Simulation summary

## strontium trisulfide [Pc, no. 7]
DFT-r2SCAN results
static k value: 8.8